Simulation summary

Within Boltzmann equation in r²SCAN, ZrCuSiAs-type AsLaMnO (temperature: 300) (remark: without scattering by spins) is found to have an orientation-averaged phonon thermal conductivity at 300 K from r²SCAN Boltzmann transport calculations of 10.67 W/(m K), a smallest principal value of the lattice thermal conductivity tensor at 300 K calculated with the r²SCAN functional of 4.92 W/(m K) and a κph anisotropy (most conductive over least conductive direction) at T = 300 K in r2SCAN of 2.8.

GeInPSi in Pmn21, #31 was studied in r²SCAN+rVV10, where its magnetization M equals 0.0 μB per atom.

cubic GaN was studied in G0W0 with the Wannier-Mott model (from r²SCAN) (remark: with the binding by the Wannier-Mott model), where its calculated G0W0+BSE optical gap equals 3.27 eV. When GaN (F-43m) is measured, the band gap is 3.3 eV (cubic).

AcO6Ta2 in P4/mmm, #123 was studied in optB88-vdW, where its magnetization M equals 0.0 μB per atom.